Crystal	Space group	Case	Theory	Remark	Substitution energy [eV]
monoclinic NbWMoSe6	No. 8	N incorporated on the Se sublattice (site 3 of 6), 1 in 18	r²SCAN+SOC	doubtful: it includes the strain energy of another functional's geometry	1.19